Simulation summary

Calculations on Rb3La2PuO6 [C2/m] with r2SCAN meta-GGA yield a formation enthalpy of -2.8 eV/atom.

With r2SCAN+U, we obtain for tetragonal CdNpMoO6 [P4_2nm] a V/N of 13 A^3/atom.

Calculations on trigonal Rb3Na2RhF9 [P-3m1] with r2SCAN meta-GGA yield a density of states effective mass for electrons of 23 m_e, a conduction-band effective DOS at 300 K of 2.7e+21 per cm³, a splitting between the lowest CB and the next like-spin CB of 2.26 eV, an effective mass of holes of 8.8 m_e, a valence band DOS mass of 16 m_e and an effective density of states at the valence band edge at 300 K of 1.6e+21 per cm³.

With r2SCAN+rVV10, we obtain for triclinic C14H32Gd2O28 [P-1] a hole eff. mass (9° from [111]) of 7.4 m_e, a hole eff. mass (13° from a) of 16 m_e and a hole eff. mass (14° from [01−1]) of 46 m_e.

Calculations on orthorhombic In4GaBi2 [Cmmm] with r2SCAN+rVV10 yield a Fermi-level density of states of 0.44 per eV per atom.

Calculations on Al(NO3)3·6H2O [C2/c] with r2SCAN+rVV10 yield an O 2p PDOS per atom integrated over occupied states of 4.7 and a mean energy of the filled oxygen 2p states measured from the valence band edge of -3.64 eV.

With r2SCAN+rVV10, we obtain for monoclinic Ba2Pd6BiTe [C2/m] an interband ε_2 averaged over 800–2500 nm of 18.

With HSE06 hybrid DFT, we obtain for Cs2CuHgF6 [I4/mmm] a computed direct band gap of 4.28 eV and a computed E_g (with SOC) of 4.05 eV.

With r2SCAN meta-GGA, we obtain for tetragonal La2Ga2Al5 [P4/mmm] an interband ε_2 averaged over 800–2500 nm of 38.

With r2SCAN+rVV10, we obtain for Eu6In2NH [Fm-3m] a V/N of 26 A^3/atom.

With r2SCAN meta-GGA, we obtain for tetragonal LaCo9Ga4 [I4/mcm] a Fermi-level density of states of 0.83 per eV per atom.

With r2SCAN meta-GGA, we obtain for monoclinic LaMoO4F [C2/m] a d_NN(Mo–O) of 1.74 Å and a d_NN(La–F) of 2.34 Å.

Calculations on triclinic RbH2TeCl8 [P-1] with r2SCAN+rVV10 yield a Fermi-level density of states of 0.31 per eV per atom.

Calculations on orthorhombic Pd2RhS2 [Ibam] with r2SCAN meta-GGA yield a V/N of 15 A^3/atom.

With r2SCAN meta-GGA, we obtain for Y3Ag5 [P-62m] a V/N of 23 A^3/atom.

Calculations on tetragonal Hf2FeZn [P4/mmm] with r2SCAN meta-GGA yield a Hf 5d projected DOS at the Fermi level (states/eV per Hf atom) of 0.69, a Fe 3d projected DOS at the Fermi level (states/eV per Fe atom) of 0.53 and a Zn 3d projected DOS at the Fermi level (states/eV per Zn atom) of 0.021.

With r2SCAN+rVV10, we obtain for monoclinic BiCmBr6 [C2] a size of the spin moment μ_S per curium atom with spin-orbit interaction included of 6.58 Bohr magnetons and a total spin magnetic moment with spin-orbit coupling of 6.84 μB per formula unit.

Calculations on Ba3Te4O11 [P-1] with r2SCAN meta-GGA yield a valence-band separation E_v1 − E_v2 of 0.00 eV.

Calculations on rhombohedral La4Ga3 [R-3m] with r2SCAN meta-GGA yield a product of resistivity and electron mean free path along the least favourable axis of 21.8 ×10⁻¹⁶ Ω m².

Calculations on tetragonal NbW4Si10 [I4/mmm] with r2SCAN meta-GGA yield a V/N of 14 A^3/atom.

Calculations on La3Sc2Ga4 [C2/m] with r2SCAN meta-GGA yield an average QTAIM charge of La of 1.27 e, an average QTAIM charge of Sc of 1.31 e and an average QTAIM charge of Ga of -1.61 e.

Calculations on cubic BaCoGa3 [Pm-3m] with r2SCAN meta-GGA yield an intraband plasma frequency of 1.82 eV, a root-mean-square Fermi velocity of 3.56 ×10⁵ m/s and a ρ_0 × λ of 59.6 ×10⁻¹⁶ Ω m².

With r2SCAN meta-GGA, we obtain for trigonal Lu2ThS3 [P-3m1] a Fermi-level density of states g(E_F) in the presence of SOC of 0.43 per eV per atom.

Calculations on rhombohedral Li3Mg5PbBi3 [R3m] with r2SCAN shifted to the HSE06 gap + SOC yield an index of refraction at 589 nm for light polarized perpendicular to the c-axis of 3.91 and a real part of the refractive index for E ∥ c at 589 nm of 3.92.

Calculations on Li2BaSnSe4 [I-42m] with r2SCAN+rVV10 yield an average QTAIM charge of Li of 0.89 e, an average QTAIM charge of Ba of 1.48 e, an average QTAIM charge of Sn of 1.31 e and an average QTAIM charge of Se of -1.14 e.

With r2SCAN+rVV10, we obtain for tetragonal BaAg2SnAs [I4mm] a Fermi-level density of states of 0.25 per eV per atom.

With r2SCAN meta-GGA, we obtain for Sc8CuTe3 [Pm] a Sc 3d PDOS per atom integrated over occupied states of 1.9, a centre of gravity of the occupied Sc 3d states with respect to the Fermi energy of -1.39 eV, a Cu 3d PDOS per atom integrated over occupied states of 9.6, a centre of gravity of the occupied Cu 3d states with respect to the Fermi energy of -3.36 eV, a Te 5s PDOS per atom integrated over occupied states of 1.7 and a centre of gravity of the occupied Te 5s states with respect to the Fermi energy of -12.64 eV.

Calculations on tetragonal SrRh2SiP [I4mm] with r2SCAN meta-GGA yield an interband ε_2 averaged over 800–2500 nm of 23.

Calculations on triclinic C7H7NO3S [P-1] with HSE06 hybrid DFT yield a computed band gap of 2.9 eV.

Calculations on tetragonal FeCo2Ga4 [I4/mmm] with r2SCAN meta-GGA yield an imaginary part of the interband dielectric function at 0.5 eV of 38, an imaginary part of the interband dielectric function at 0.75 eV of 43, an imaginary part of the interband dielectric function at 1 eV of 39, an imaginary part of the interband dielectric function at 1.25 eV of 40, an imaginary part of the interband dielectric function at 1.5 eV of 30 and an imaginary part of the interband dielectric function at 2 eV of 16.

With r2SCAN+rVV10, we obtain for monoclinic Ba6As2P [P2_1/c] a Ba 5p PDOS per atom integrated over occupied states of 6.0, a centre of gravity of the occupied Ba 5p states with respect to the Fermi energy of -14.25 eV, an As 4s PDOS per atom integrated over occupied states of 1.8, a centre of gravity of the occupied As 4s states with respect to the Fermi energy of -9.77 eV, an As 4p PDOS per atom integrated over occupied states of 5.0 and a centre of gravity of the occupied As 4p states with respect to the Fermi energy of -1.83 eV.

With r2SCAN meta-GGA, we obtain for tetragonal Ti2NbIn [P4/mmm] a reflectivity at 450 nm of 50 %, a reflectivity at 550 nm of 54 %, a reflectivity at 633 nm of 54 % and a reflectivity at 650 nm of 54 %.